Simulation summary

[transition-state theory on rev-vdW-DF2//r²SCAN+rVV10] methylated amorphous SiO2 with 2.8 Si-CH3/nm² and 1.4 OH/nm² (model of SiOCH), CF3C2H4SH adsorbed, 1.45 nm² cell, gas at 10 Pa (remark: not checked against measurements; one patch of a glass that a learned potential made; the slab may have a lower form): log10(θ) at adsorption-desorption equilibrium for the intact molecule, 250 °C, reactions ignored = -7.8
[DD-PBE0 on HSE06 geometries] β-trisilicon tetranitride (P6_3/m), C-C pair (C(Si)–C(Si)), charge +1, spin 1/2, about Cs symmetry, nucleus: C with 3 N at 1.36 to 1.40 Å, part of the defect, 2.67 Å from the atom with the most spin: isotropic ¹³C hyperfine coupling constant = 0.19 MHz, anisotropic ¹³C HFC A_aniso (A∥ = A_iso + 2A_aniso) = 0.80 MHz, local spin population from Voronoi analysis = -0.001 electrons
[RPBE//rev-vdW-DF2] dissociation of adsorbed CH3NH to adsorbed CH3 and NH on Si-terminated TiSi(210) (lattice constants b < c < a): transition-state energy relative to the adsorbed reactant = 1.57 eV
[RPBE//rev-vdW-DF2] the reaction CH3CCH* → CH3CC* + H* on Al-terminated Al3Ti(110) (remark: not checked against measurements): ΔE_rxn (species adsorbed separately) = 0.64 eV
[RPBE on rescaled r²SCAN geometries] niobium metal (Im-3m), free-standing (100) slab, 0.5 nm thick,, 3 atomic layers (remark: not checked against measurements): formation energy per atom relative to the parent bulk crystal at 0 K = 0.950 eV per atom, excess energy per unit nominal surface area at 0 K = 2.05 J/m²
[transition-state theory on HSE06-D3(BJ)//r²SCAN+rVV10] amorphous WO3 slab with a surface OH density of 4.1 per nm², modeling the native oxide on tungsten, reaction [C4H12NSi]H* + MoCl5 → [C4H12NSi]MoCl4* + HCl at a full inhibitor layer of bis(dimethylamino)dimethylsilane (bound by SiMe2(NMe2)2 + 2 H* → SiC4H13N* + C2H7N; 2.0 per nm²), 1.46 nm² cell, gas at 10 Pa (remark: not checked against measurements; a product has no bond to the surface, and might desorb; one patch of a glass that a learned potential made; other bonds change too; the reference layer relaxed to a lower form; with estimated vibrations): log10 of net reaction events per site per second at 250 °C, disregarding competing reactions = 3.9, log10 of net reaction events per site per second at 400 °C, disregarding competing reactions = 3.3, log10 of net reaction events per site per second at 550 °C, disregarding competing reactions = 2.8
[DD-PBE0 + transition-state theory with r²SCAN prefactors] an O vacancy in amorphous In-Ga-Zn oxide (In:Ga:Zn = 1:2:1), 171-atom sample no. 7 (remark: a learned potential made the glass; not checked against measurements): common logarithm of the defect's diffusion coefficient in cm² s⁻¹, charge state +2, 100 °C = -26.3, common logarithm of the defect's diffusion coefficient in cm² s⁻¹, charge state +2, 200 °C = -21.0, common logarithm of the defect's diffusion coefficient in cm² s⁻¹, charge state +2, 300 °C = -17.6, common logarithm of the defect's diffusion coefficient in cm² s⁻¹, charge state +2, 400 °C = -15.2
[r²SCAN ΔSCF on r²SCAN+rVV10 geometries] adsorbate-free Ru (0001) facet, surface Ru atom (bonded to 9 Ru, and to Cl and Ti of the adsorbate; 0.1 Å above the adsorbate-free surface's top heavy atom) beside the adsorbed product of the step TiCl2* → TiCl* + Cl* (earlier: TiCl4 dissociates at its bond to Cl, then the fragment gives Cl to the face), coverage 0.99 per nm² (remark: its lab check passed, but had no case like this; the product may have lower forms): Ru 3d5/2 XPS peak position on a Fermi-referenced binding-energy scale calibrated with one measured line = 279.74 eV, Ru 3d5/2 relative binding energy (substrate line set to zero) = -0.26 eV, initial-state Ru 3d5/2 chemical shift referenced to the substrate signal = -0.30 eV, screening component of the substrate-referenced ruthenium 3d5/2 binding-energy shift = 0.04 eV